Q: What does PBEsol ΔSCF on r2SCAN+rVV10 geometries give for a surface Rh atom (bonded to 9 Rh, and to In of the adsorbate; level with the adsorbate-free surface's top heavy atom; one of 3 alike) beside the adsorbed product of the step InMe3 → InMe2* + Me* on bare Rh(111) (coverage 1.01 per nm²) (remark: its lab check passed, but had no case like this; the product may have lower forms)?
A: The Rh 3d5/2 core-electron binding energy (CEBE) from E_F on a scale anchored to one measured line is 306.79 eV and the binding energy offset of the rhodium 3d5/2 photoemission peak from the substrate's own peak is -0.43 eV.